{"compound": "Sr2UCu2S5", "space_group": "C2/m", "system": "(010) surface, 7.8 Å film", "method": "HSE06", "electron affinity [eV]": 3.74}
{"compound": "CaOCl", "space_group": "C2/m", "system": "sheet, 3 layers", "method": "HISS", "mean electron effective mass [electron masses]": 0.77}
{"compound": "Sc8C2Bi3Pb", "space_group": "Amm2", "method": "PET-OMat-S (machine-learned potential)", "volume [Å³ per atom]": 22.1}
{"compound": "TiVRhGa", "space_group": "F-43m", "system": "(110) surface, 10.8 Å film", "method": "PBEsol", "calculated band gap [eV]": 0.00}
{"compound": "orthorhombic PtRhY", "space_group": "Imma, orthorhombic", "system": "neutral vacancy on the rhodium sublattice, 36-atom supercell, referenced to the pure elements", "method": "r²SCAN+SOC", "remark": "doubtful: it includes the strain energy of another functional's geometry", "formation energy [eV]": 2.13}
{"compound": "trigonal Al₂Ni₂Se₅", "space_group": "P3̄m1, trigonal", "system": "sheet, 1 ML", "method": "LDA", "remark": "not the ground state; doubtful: it includes the strain energy of another functional's geometry", "formation energy [eV per atom]": -0.51}
{"compound": "tetragonal Ga₃Pt₄SiY₂", "space_group": "P4̄m2, tetragonal", "system": "lead atom occupying a silicon lattice site, sublattice concentration 1/4", "method": "r²SCAN+SOC", "density of states within about 0.4 eV of the Fermi level [states/eV per atom]": 0.429}
{"compound": "triclinic B₇GaIn₂N₁₀", "space_group": "P1, triclinic", "method": "PBEsol", "remark": "doubtful: it relaxed to a cell whose proportions differ from the given one's by over 8%", "volume [Å³ per atom]": 7.8}
{"compound": "La6IrRhO14", "space_group": "C2/m", "method": "r2SCAN", "remark": "doubtful", "volume [Å³ per atom]": 14.5}
{"compound": "tetragonal As₂Ga₄NP", "space_group": "P4̄m2, tetragonal", "system": "neutral nitrogen self-interstitial, calculated in a cell of 32 atoms", "method": "HSE06", "calculated widest gap near the Fermi level [eV]": 0.961, "calculated gap between filled and empty levels [eV]": 0.961, "net spin moment of the cell [μB]": 1, "largest spin moment on one atom [μB]": 0.233}
{"compound": "rhombohedral La₆O₁₂Ta", "space_group": "R3̄, rhombohedral", "system": "neutral interstitial hydrogen, calculated in a cell of 38 atoms", "method": "r2SCAN", "density of states within about 0.4 eV of the Fermi level [states/eV per atom]": 0.715}
{"compound": "monoclinic Be₂Te₃Zn", "space_group": "Cc, monoclinic", "method": "r²SCAN+rVV10", "volume [Å³ per atom]": 24.2}
{"compound": "Ga8Sn", "space_group": "I4/mmm", "method": "SevenNet-0 (machine-learned potential)", "formation energy [eV per atom]": 0.03}
{"compound": "CaPtAl2", "system": "(11-20) film, about 9 Å thick (on the ordered crystal's own axes)", "method": "HISS", "density of states within about 0.2 eV of the Fermi level [states/eV per atom]": 0.368}
{"compound": "trigonal Si₂Ta", "space_group": "P3₂12, trigonal", "system": "manganese atom occupying a tantalum lattice site, sublattice concentration 1/9", "method": "PBEsol", "substitution energy [eV]": 1.13}
{"compound": "orthorhombic CuLaZr (0 0 1)", "space_group": "Cmcm, orthorhombic", "system": "12.3 Å thick layer", "method": "HISS", "calculated band gap [eV]": 0.00}
{"compound": "tetragonal ordered Hf₀.₅Zr₀.₅TaSi (1 0 0)", "space_group": "I4mm, tetragonal", "system": "9.5 Å thick layer", "method": "rev-vdW-DF2", "remark": "doubtful: it includes the strain energy of another functional's geometry", "surface energy [J/m²]": 2.66}
{"compound": "monoclinic Cu₂InO₄Sc", "space_group": "C2/m, monoclinic", "system": "cadmium atom occupying a scandium lattice site, sublattice concentration 1/4", "method": "r2SCAN", "net spin moment of the cell [μB]": 1, "largest spin moment on one atom [μB]": 0.163}
{"compound": "V2MoCr", "space_group": "P4/mmm", "system": "(110) surface, 8.4 Å film", "method": "BEEF-vdW", "remark": "doubtful: it includes the strain energy of another functional's geometry", "surface energy [J/m²]": 2.79}
{"compound": "tetragonal ordered ScVGe₀.₅Si₀.₅", "space_group": "P4mm, tetragonal", "method": "r2SCAN", "formation energy [eV per atom]": -0.70}
{"compound": "Ca2Pd6As3", "space_group": "P-62m", "system": "(10-10) surface, 12.6 Å film", "method": "r2SCAN", "mean distance to the nearest neighbour [Å]": 2.548, "distance between the film's outermost nuclei [Å]": 11.35, "shortest distance between two atoms [Å]": 2.448}
{"compound": "trigonal AlHf₂MgNi₄ (101̄0)", "space_group": "P3̄m1, trigonal", "system": "3.6 Å thick layer", "method": "r2SCAN", "mean distance to the nearest neighbour [Å]": 2.398, "distance between the film's outermost nuclei [Å]": 2.142, "shortest distance between two atoms [Å]": 2.379}
{"compound": "orthorhombic Ag₃Bi₄MgSr₂", "space_group": "C222, orthorhombic", "system": "sodium atom occupying a strontium lattice site, sublattice concentration 1/6", "method": "mBEEF", "density of states within about 0.4 eV of the Fermi level [states/eV per atom]": 0.159}
{"compound": "monoclinic CaO₈V₃ (1 1 0)", "space_group": "C2/m, monoclinic", "system": "4.7 Å thick layer", "method": "vdW-DF2", "net magnetic moment [μB per atom]": 0.08}